Task: estimate the LAK on r2SCAN geometries result for an O atom (bonded to 4 Zn at 1.88 to 2.06 Å) in low-density amorphous InGaZnO4 (4.75 g/cm³) (defect-free, quenched sample 1) (remark: such values missed their lab check; a learned potential made the glass).
Answer: ¹⁷O quadrupole coupling constant (C_Q) -2.05 MHz